First-principles data

the reaction Rh(acac)(CO)2* → Rh(acac)(CO)* + CO* on Rh(111) precovered with 5.7 NH per nm² (1.57 nm² cell, acac: acetylacetonate) was studied in rev-vdW-DF2, where its Rh-C distance in the transition state (breaking bond) equals 2.65 Å, its magnitude of the transition state's imaginary frequency (rigid slab) equals 240 cm-1, its net Bader charge on the adsorbate in the transition state equals -0.51 e and its zero-point correction to the forward barrier equals -0.03 eV.